DFT results

Task: estimate the rVV10 result for TaPdZn2 intermetallic (space group P4/mmm).
Answer: density of electronic states g(E) within roughly 0.2 eV on either side of the Fermi level 0.409 states/eV per atom and average vF 5.332 10⁵ m/s

Q: What does hybrid DFT (HSE06) give for zirconium silicide (Zr2Si) (space group I4/mcm) (biaxial ε∥ = -0.8%, (001) plane)?
A: The density of electronic states g(E) within roughly 0.2 eV on either side of the Fermi level is 0.379 states/eV per atom, the strain energy is 2.017 meV per atom and the mean biaxial stress (tension positive) is -2.272 GPa.